{"compound": "4H-ZnS", "measured": "band gap = 3.85 eV (4H)", "method": "HSE06", "calculated least direct gap [eV]": 3.41}
{"compound": "HfZr5N6", "space_group": "P63/mcm", "system": "(21-30) surface", "method": "r²SCAN", "work function [eV]": 3.02}
{"compound": "Cd3AsI3", "space_group": "Pm", "method": "r2SCAN+rVV10", "energy of formation [eV/atom]": -0.50}
{"compound": "Ga₂Co₅Mn(100) surface", "space_group": "P4/mmm", "method": "r²SCAN", "surface energy [J/m2]": 2.11}
{"compound": "Zn₄Pt₂Y", "space_group": "P4₂/mnm", "method": "r²SCAN", "shear modulus [GPa]": 30, "Young's modulus [GPa]": 83}
{"compound": "Cu3NiCr8S16", "space_group": "R3m", "method": "PBEsol+DMFT at 600 K with a fixed double counting, paramagnetic", "paramagnet's gap by DMFT [eV]": 0.0, "largest instantaneous local moment along one axis by DMFT [μB]": 3.24, "lasting local moment by DMFT [μB]": 2.98}
{"compound": "CdCuAgSiS₄", "space_group": "I4̄", "method": "r²SCAN", "bulk modulus [GPa]": 73}
{"compound": "HgZr₃O(021) surface", "space_group": "Cmcm", "method": "r²SCAN", "surface energy [J/m2]": 1.59}